Within HSE06+D3(BJ), ZrW2MoSe5S3 in Pm is found to have an average DOS within approximately ±0.4 eV of the Fermi level of 0.163 states/eV per atom.
A neutral vanadium-site vacancy (v(V)) (site 4 of 7) in V-Co compound V15Co in No. 65 (32-atom supercell) was studied in GGA-PBEsol, where its average DOS within approximately ±0.4 eV of the Fermi level equals 1.410 states/eV per atom.
Within r2SCAN+D3(BJ)-ATM+SOC, a neutral Y vacancy in Y2Ir3Ga in P63/mmc (36-atom cell) is found to have an average DOS within approximately ±0.4 eV of the Fermi level of 0.697 states/eV per atom.
As substituting for Ge (5-fold site) in La2ScRh4Ge3 in C222 (1 in 9) was studied in GGA-PBEsol, where its average DOS within approximately ±0.4 eV of the Fermi level equals 0.614 states/eV per atom.
Within LDA, a titanium atom occupying a silicon lattice site (Ti(Si)) in TaSi2 (tantalum disilicide) in No. 151 (1 of 18 replaced) is found to have an average DOS within approximately ±0.4 eV of the Fermi level of 0.344 states/eV per atom.
the Sr-Au-Ga compound SrAu3Ga2 in No. 191 was studied in r²SCAN (remark: doubtful), where its average DOS within approximately ±0.4 eV of the Fermi level equals 0.415 states/eV per atom.
Within TM, Sr2AgAuBi2 in P-4m2 is found to have an average DOS within approximately ±0.4 eV of the Fermi level of 0.130 states/eV per atom and a formation energy referenced to the F-43m phases of SrAuBi and SrAgBi of 2.145 meV atom⁻¹.
Within r2SCAN+SOC, the Pd-Sn compound Pd5Sn in No. 155 is found to have an average DOS within approximately ±0.4 eV of the Fermi level of 0.679 states/eV per atom.
Within HSE06, a hafnium atom occupying a tantalum lattice site (Hf(Ta)) in Ta-V-Rh compound TaVRh6 in No. 123 (1 of 4 replaced) is found to have an average DOS within approximately ±0.4 eV of the Fermi level of 0.399 states/eV per atom.
Ti4V3C2N5 in No. 2 was studied in HSE06, where its average DOS within approximately ±0.4 eV of the Fermi level equals 0.353 states/eV per atom.
Within HSEsol, Sr2AuIn3 in Cm is found to have an average DOS within approximately ±0.4 eV of the Fermi level of 0.399 states/eV per atom.
Within AM05, Hf2Zr2SiC2 in No. 63 is found to have an average DOS within approximately ±0.4 eV of the Fermi level of 0.467 states/eV per atom.
Within SG4, a niobium atom occupying an indium lattice site (Nb(In)) (site 1 of 2) in indium(III) antimonide-IV in No. 63 (1 of 12 replaced) (remark: doubtful: a missing or small moment may come from starting with too little spin, or none) is found to have an average DOS within approximately ±0.4 eV of the Fermi level of 0.471 states/eV per atom.
Within r²SCAN, fcc Ir in Fm-3m is found to have an average DOS within approximately ±0.4 eV of the Fermi level of 0.899 states/eV per atom.
Within r²SCAN, Cs2U2HfTiTe10 in No. 10 is found to have an average DOS within approximately ±0.4 eV of the Fermi level of 0.526 states/eV per atom, an electron spin polarization in an energy window around E_F of 47.76 %, a maximum local spin moment of 2.283 μB and a formation energy referenced to the Pmma phases of CsUTiTe5 and CsUHfTe5 of 0.545 meV atom⁻¹.
A tin atom occupying a zinc lattice site (Sn(Zn)) in Mg-Ag-Zn compound Mg5Ag5Zn2 in No. 12 (1 of 6 replaced) was studied in SOGGA11, where its average DOS within approximately ±0.4 eV of the Fermi level equals 0.320 states/eV per atom.
Within vdW-DF3-opt1, an iodine atom occupying a tellurium lattice site (I(Te)) in platinum telluride (Pt2Te) in No. 194 (1 of 8 replaced) is found to have an average DOS within approximately ±0.4 eV of the Fermi level of 0.491 states/eV per atom.
Within r²SCAN, the Nb-Ta-Mo compound Nb6TaMo in No. 63 is found to have an average DOS within approximately ±0.4 eV of the Fermi level of 1.215 states/eV per atom and a formation energy referenced to the I4/mmm phases of Nb3Mo and Nb3Ta of 1.394 meV atom⁻¹.
Within r2SCAN+rVV10, Cu substituting for Cr (8-fold site) in Cr3Au5 in Cmmm (16.7% Cu) (remark: not the ground state) is found to have an average DOS within approximately ±0.4 eV of the Fermi level of 0.491 states/eV per atom, an electron spin polarization in an energy window around E_F of 34.96 %, a total spin magnetic moment of the cell of 21.54 μB and a maximum local spin moment of 3.948 μB.
A neutral copper-site vacancy (V(Cu)) (site 1 of 5) in Sc-Zr-Cu compound ScZrCu10 in No. 47 (24-atom supercell) was studied in r²SCAN, where its average DOS within approximately ±0.4 eV of the Fermi level equals 0.596 states/eV per atom.
A silicon atom occupying a cobalt lattice site (Si(Co)) in L12 TaCo3 in No. 221 (1 of 24 replaced) was studied in GGA-PBEsol, where its average DOS within approximately ±0.4 eV of the Fermi level equals 0.935 states/eV per atom.
Within EV93, neutral interstitial aluminum (Al(i)) in Ru-Pt-Cu-Al compound RuPt2CuAl2 in No. 115 (24-atom supercell) is found to have an average DOS within approximately ±0.4 eV of the Fermi level of 0.636 states/eV per atom.
scandium palladium silicide (Sc5Pd4Si6) in No. 71 was studied in r2SCAN+D3(BJ), where its average DOS within approximately ±0.4 eV of the Fermi level equals 0.289 states/eV per atom.
Within r²SCAN, Zn substituting for In in La6In2C in Fm-3m (1 in 8) is found to have an average DOS within approximately ±0.4 eV of the Fermi level of 0.956 states/eV per atom.